| crystal | symmetry | system | theory | remark | relative energy taking the P-3m1 atomic ordering with 10% unlike-species pairs as zero [meV per atom] |
|---|---|---|---|---|---|
| WSTe | P63mc | P3m1 order with 40% unlike pairs | SCAN | doubtful: it includes the strain energy of another functional's geometry | -17.07 |